Computed values

formula & symmetry & system & experiment & functional & result \\
\hline
Ir2V(114) & I41/amd, No. 141 & - & - & r2SCAN & vacuum work function 4.91 eV \\
Ag3P6Si3Sn2 & I-43m, No. 217 & - & - & the study of doping limits (r2SCAN, against HSE06's band edges) & n-type Fermi-level pinning position below the conduction band edge 0.16 eV \\
Li18O36Ta17Tc & P3m1, No. 156 & - & - & HSE06 & computed energy band gap 1.84 eV \\
TiZn4 & I4/m, No. 87 & no spin & - & r2SCAN & average volume per atom 14.7 A^3/atom \\
Zn8RhTi7N16 & P1 & - & - & r2SCAN & average volume per atom 12.0 A^3/atom \\
hcp aluminum(10-11) & P63/mmc, No. 194 & - & Al (Fm-3m): work function = 4.24 eV (298 K, contact potential difference) & r2SCAN & vacuum work function 4.24 eV \\
Ag2HgSSe3Si & Pmn21, No. 31 & - & - & r2SCAN+rVV10 & G 13 GPa; Young's modulus (Y) 37 GPa \\
BaOSb2Sr3 & I4mm, No. 107 & - & - & RPA on RPBE's orbitals, for r2SCAN+rVV10's lowest face & RPA surface energy 0.47 J/m2 \\
BeAl2SiN4 & Pc & - & - & an optimally tuned hybrid & computed energy band gap 7.28 eV \\
FeI4Li2 & P-42m, No. 111 & - & - & r2SCAN & net magnetic moment μ 0.00 μB/atom \\
ZrPdZn & P63/mmc & (10-12) surface & - & r2SCAN & vacuum work function 4.05 eV \\
Cu2OZr4(110) & Fd-3m, No. 227 & - & - & r2SCAN+rVV10 & surface energy per unit area 2.19 J/m2 \\